HSE06 predicts that As_Bi in Bi2Sb2Te3 in R-3m (1 in 8) has a theoretical energy gap between occupied and unoccupied states of 0.000 eV.
HISS predicts that Pt_Zn in 2H-zinc monosulfide (1 in 18) has a theoretical energy gap between occupied and unoccupied states of 1.883 eV, a net magnetic moment of the simulation cell (spin only) of 2 μB and a max. atomic spin moment ms of 1.075 μB.